When the Si(Hf) defect in hafnon (HfO4Si) (charge 0, Cs symmetry, local vibrational mode: the 3rd highest of 4, mostly of atoms other than the defect's Si, in a phonon gap) is calculated with DFT (r2SCAN) (remark: its lab check passed, but had no case like this; the structure may be metastable in r2SCAN), the harmonic wavenumber is 784 cm-1 and the harmonic wavenumber (¹⁸O in place of ¹⁶O at an O 1.79 Å from the defect's Si) is 769 cm-1.